r2SCAN meta-GGA run on non-crystalline In–Ga–Zn oxide with [In]:[Ga]:[Zn] = 5:1:6, Zn atom (bonded to 5 O; 3.57 Å from the defect) at an O vacancy holding one H (charge +1; as H on metal; the missing O was bonded to 3 In and 1 Zn; nearest metals Zn at 2.0 Å, In at 2.3 Å, In at 2.4 Å, In at 2.8 Å and In at 2.8 Å) (remark: not checked against measurements; a learned potential made the glass; without the cell's charged background, about 0.2 eV higher per unit of positive charge; with the core hole its sign may differ) finished: initial-state Zn 1s binding-energy shift (relative to its element's mean in the defect-free film) = 0.07 eV, initial-state Zn 1s binding-energy shift (relative to the same atom without the defect) = -0.06 eV
r2SCAN meta-GGA run on amorphous Ga-Zn mixed oxide with a molar Ga-to-Zn ratio of 2:1, Zn atom (bonded to 5 O; 2.46 Å from the defect) at interstitial H (charge -1; as a hydroxyl; nearest metals Ga at 2.4 Å, Zn at 2.5 Å, Zn at 2.7 Å, Ga at 3.2 Å and Ga at 3.2 Å) (remark: not checked against measurements; a learned potential made the glass; metals trap two of the electrons; without the cell's charged background, about 0.2 eV higher per unit of positive charge; with the core hole its sign may differ) finished: initial-state Zn 1s binding-energy shift (relative to its element's mean in the defect-free film) = 0.11 eV, initial-state Zn 1s binding-energy shift (relative to the same atom without the defect) = -0.31 eV
r2SCAN meta-GGA run on non-crystalline In–Ga–Zn oxide with [In]:[Ga]:[Zn] = 1:3:2, Zn atom (bonded to 4 O; 3.33 Å from the defect) at interstitial H (charge +1; as a hydroxyl; nearest metals Ga at 2.4 Å, Zn at 2.6 Å, In at 3.0 Å, Ga at 3.1 Å and Zn at 3.3 Å) (remark: not checked against measurements; a learned potential made the glass; without the cell's charged background, about 0.2 eV higher per unit of positive charge; with the core hole its sign may differ) finished: initial-state Zn 1s binding-energy shift (relative to its element's mean in the defect-free film) = -0.06 eV, initial-state Zn 1s binding-energy shift (relative to the same atom without the defect) = 0.00 eV
r2SCAN meta-GGA run on amorphous phase of InGaZnO4 (3 K/ps quench), Zn atom (with a share of the trapped electrons; neighbours O at 1.98, 2.01 and 2.08 Å; nearest metal Ga at 2.50 Å; 1.42 Å from the defect) at an O vacancy with one H 2.4 Å away (charge -1; as H on metal; the missing O was bonded to 2 Ga and 1 Zn; the metals nearest to the vacant site are Zn at 1.4 Å, Ga at 1.4 Å, Ga at 2.0 Å, Zn at 3.4 Å and Zn at 3.7 Å) (remark: not checked against measurements; a learned potential made the glass; it may ionize in a larger cell; metals trap two of the electrons, and in HSE06 such forms are almost never as stable as charge +1; without the cell's charged background, about 0.2 eV higher per unit of positive charge; with the core hole its sign may differ) finished: initial-state Zn 1s binding-energy shift (relative to its element's mean in the defect-free film) = 0.23 eV, initial-state Zn 1s binding-energy shift (relative to the same atom without the defect) = 0.65 eV
r2SCAN meta-GGA run on non-crystalline In–Ga–Zn oxide with [In]:[Ga]:[Zn] = 3:1:2, Zn atom (bonded to 4 O; 2.48 Å from the defect) at an O vacancy holding two H (charge +2; as one H on metal and a hydroxyl; the missing O was bonded to 4 In; nearest metals In at 2.1 Å, In at 2.3 Å, In at 2.3 Å, In at 2.6 Å and Ga at 3.5 Å) (remark: not checked against measurements; a learned potential made the glass; without the cell's charged background, about 0.2 eV higher per unit of positive charge; with the core hole its sign may differ) finished: initial-state Zn 1s binding-energy shift (relative to its element's mean in the defect-free film) = -0.07 eV, initial-state Zn 1s binding-energy shift (relative to the same atom without the defect) = 0.31 eV
r2SCAN meta-GGA run on amorphous Ga-Zn mixed oxide with a molar Ga-to-Zn ratio of 1:2, Zn atom (bonded to 4 O; 3.36 Å from the defect) at an O vacancy (charge 0; the missing O was bonded to 1 Ga and 2 Zn; nearest metals Zn at 1.3 Å, Ga at 1.6 Å, Zn at 1.7 Å, Zn at 3.4 Å and Ga at 3.5 Å) (remark: not checked against measurements; a learned potential made the glass; with the core hole its sign may differ) finished: initial-state Zn 1s binding-energy shift (relative to its element's mean in the defect-free film) = -0.55 eV, initial-state Zn 1s binding-energy shift (relative to the same atom without the defect) = -0.14 eV
r2SCAN meta-GGA run on amorphous In-Zn mixed oxide with a molar In-to-Zn ratio of 1:5, Zn atom (bonded to 4 O; 3.70 Å from the defect) at an O vacancy (charge +2; the missing O was bonded to 2 In and 2 Zn; nearest metals Zn at 2.0 Å, In at 2.4 Å, Zn at 2.6 Å, In at 2.9 Å and Zn at 3.3 Å) (remark: not checked against measurements; a learned potential made the glass; without the cell's charged background, about 0.2 eV higher per unit of positive charge; with the core hole its sign may differ) finished: initial-state Zn 1s binding-energy shift (relative to its element's mean in the defect-free film) = 0.10 eV, initial-state Zn 1s binding-energy shift (relative to the same atom without the defect) = -0.09 eV
r2SCAN meta-GGA run on amorphous In-Zn mixed oxide with a molar In-to-Zn ratio of 1:2, Zn atom (bonded to 4 O; 3.77 Å from the defect) at interstitial H (charge -1; as H on metal; nearest metals Zn at 1.6 Å, In at 2.2 Å, Zn at 2.4 Å, In at 3.1 Å and Zn at 3.1 Å) (remark: not checked against measurements; a learned potential made the glass; usually not the lowest form at this charge; without the cell's charged background, about 0.2 eV higher per unit of positive charge; with the core hole its sign may differ) finished: initial-state Zn 1s binding-energy shift (relative to its element's mean in the defect-free film) = -0.03 eV, initial-state Zn 1s binding-energy shift (relative to the same atom without the defect) = 0.02 eV
r2SCAN meta-GGA run on non-crystalline In–Ga–Zn oxide with [In]:[Ga]:[Zn] = 1:1:2, Zn atom (bonded to 4 O; 3.24 Å from the defect) at an O vacancy holding two H (charge 0; as two H on metals; the missing O was bonded to 2 In and 2 Zn; nearest metals Zn at 1.8 Å, In at 2.2 Å, In at 2.4 Å, Zn at 2.6 Å and Ga at 3.3 Å) (remark: not checked against measurements; a learned potential made the glass; with the core hole its sign may differ) finished: initial-state Zn 1s binding-energy shift (relative to its element's mean in the defect-free film) = 0.43 eV, initial-state Zn 1s binding-energy shift (relative to the same atom without the defect) = 0.02 eV
r2SCAN meta-GGA run on amorphous Ga-Zn oxide (Ga:Zn = 1:5), Zn atom (bonded to 4 O; 2.95 Å from the defect) at interstitial H (charge -1; as H on metal; nearest metals Zn at 1.6 Å, Ga at 2.6 Å, Zn at 2.7 Å, Zn at 3.0 Å and Ga at 3.0 Å) (remark: not checked against measurements; a learned potential made the glass; usually not the lowest form at this charge; includes a lasting rearrangement of the glass; without the cell's charged background, about 0.2 eV higher per unit of positive charge; with the core hole its sign may differ) finished: initial-state Zn 1s binding-energy shift (relative to its element's mean in the defect-free film) = -0.16 eV, initial-state Zn 1s binding-energy shift (relative to the same atom without the defect) = 0.07 eV